First-principles data

| Compound | System | Theory | Remark | Area-normalized excess energy ΔE/2A (average of both faces, relative to the crystal and free HF and H₂O at 0 K) [J/m2] | Energy with respect to the bulk monoclinic (P21/c) phase and isolated HF and H₂O molecules at 0 K [meV per cation] | Reaction energy ΔEr of the pristine film with HF, releasing H₂O, per O replaced by 2 F (negative if favourable) [eV] | abs. face-to-face vacuum-level offset [eV] |
|---|---|---|---|---|---|---|---|
| free-standing HfO₂ slab (parent phase: tetragonal P42/nmc, orientation: (101), cation layers: 2) | indexed on a 3.6 × 3.6 × 5.2 Å cell, with 4 × (O replaced by 2 F) on each face per 45 Å² cell | PBEsol on r2SCAN+rVV10 geometries | not checked against measurements; the film left that phase as it relaxed, and what it became depends on the search; the phase may yet survive in DFT | -1.063 | -606.8 | -1.563 | 0.00 |